## Nb<sub>4</sub>VS<sub>8</sub> (P6<sub>3</sub>/mmc), neutral Nb vacancy defect (site 2 of 2), supercell size: 26 atoms
PBEsol results
avg. 1NN radial relaxation around the defect (+ outward, − inward): 0.017 Å
maximum host-atom displacement Δr<sub>max</sub>: 0.113 Å

## YSc<sub>2</sub>AlN<sub>4</sub> (R3m), neutral Al vacancy defect, supercell size: 32 atoms
LDA results
avg. 1NN radial relaxation around the defect (+ outward, − inward): 0.134 Å
maximum host-atom displacement Δr<sub>max</sub>: 0.148 Å